Calculated properties

formula  symmetry  system  method  result
Ti2VMoN2  Imm2  -1% uniaxial strain along [001]  r2SCAN  unit cell dimension a 4.035 angstrom; lattice parameter b 4.256 angstrom; cell length c 8.261 angstrom; density 6.336 g/cm3; mean nearest-neighbor separation 1.996 angstrom; shortest center-to-vertex distance in the Ti coordination polyhedron 2.005 angstrom
TaNbV₂N₄  Pmm2  -  r2SCAN  unit cell dimension a 2.863 angstrom; lattice parameter b 5.525 angstrom; cell length c 4.927 angstrom; density 9.201 g/cm3; mean nearest-neighbor separation 2.129 angstrom
HfPtPd₂  P4/mmm  -  r2SCAN  unit cell dimension a 3.966 angstrom; cell length c 4.028 angstrom; density 15.37 g/cm3; mean nearest-neighbor separation 2.805 angstrom
NiAuCu2Sn8  I4/mmm  -  r2SCAN  unit cell dimension a 6.471 angstrom; cell length c 12.88 angstrom; density 8.203 g/cm3; mean nearest-neighbor separation 2.754 angstrom